Simulation summary

| Formula | Symmetry | System | Theory | Remark | Result |
|---|---|---|---|---|---|
| monoclinic ZrO2 | No. 14 | N_O–Si_Zr complex | PBE0 | - | pairing energy (energy released on pairing) for (N_O–Si_Zr) (q = +2) formed from N_O (q = +2) + Si_Zr (q = 0) 1.77 eV; pairing energy (energy released on pairing) for (N_O–Si_Zr) (q = -1) formed from N_O (q = -1) + Si_Zr (q = 0) 0.44 eV |
| monoclinic InGaZnO4 | No. 10 | Hf_In–F_i complex, ordered mixed crystal | PBE0 | the host may rearrange around Hf_In–F_i(+1); Hf_In–F_i can rearrange into a lower defect; F_i can rearrange into a lower defect | pairing energy (energy released on pairing) for (Hf_In–F_i) (q = +1) formed from Hf_In (q = +1) + F_i (q = 0) 0.19 eV |
| cubic BN | - | Be_B–O_N complex | PBE0 | - | pairing energy (energy released on pairing) for (Be_B–O_N) (q = 0) formed from Be_B (q = -1) + O_N (q = +1) 1.54 eV |
| bixbyite In2O3 | No. 206 | Ga_In–N_O complex | HSE06 | - | pairing energy (energy released on pairing) for (Ga_In–N_O) (q = +3) formed from Ga_In (q = 0) + N_O (q = +3) 0.94 eV; pairing energy (energy released on pairing) for (Ga_In–N_O) (q = +2) formed from Ga_In (q = 0) + N_O (q = +2) 0.99 eV; pairing energy (energy released on pairing) for (Ga_In–N_O) (q = +1) formed from Ga_In (q = 0) + N_O (q = +1) 0.60 eV; pairing energy (energy released on pairing) for (Ga_In–N_O) (q = 0) formed from Ga_In (q = 0) + N_O (q = 0) 0.11 eV; pairing energy (energy released on pairing) for (Ga_In–N_O) (q = -1) formed from Ga_In (q = 0) + N_O (q = -1) -0.02 eV |
| monoclinic HfO2 | P21/c | Nb on Hf's site next to Zr on Hf's site | HSE06 | - | pairing energy (energy released on pairing) for Fermi level at the host's own trapped hole's level 0.01 eV; pairing energy (energy released on pairing) for Fermi energy at mid-gap 0.01 eV; pairing energy (energy released on pairing) for Fermi energy at the conduction band edge -0.08 eV; pairing energy (energy released on pairing) for neutral defects 0.01 eV |
| beta-Ga2O3 | C2/m | C on O's site next to Ti on Ga's site | r2SCAN | - | pairing energy (energy released on pairing) for (C_O–Ti_Ga) (q = +1) formed from C_O (q = 0) + Ti_Ga (q = +1) -0.02 eV; pairing energy (energy released on pairing) for (C_O–Ti_Ga) (q = -1) formed from C_O (q = -1) + Ti_Ga (q = 0) 0.92 eV |
| sinoite (Si2N2O) | - | F_O–P_Si complex | HSE06 | - | pairing energy (energy released on pairing) for Fermi energy at the valence band edge -1.30 eV; pairing energy (energy released on pairing) for Fermi energy at mid-gap 1.02 eV |
| 4H-SiC | - | complex of a F substitutional on C and a vanadium substitutional on Si | r2SCAN | F_C–V_Si(+4) may not be converged | pairing energy (energy released on pairing) for (F_C–V_Si) (q = +4) formed from F_C (q = +3) + V_Si (q = +1) -0.24 eV |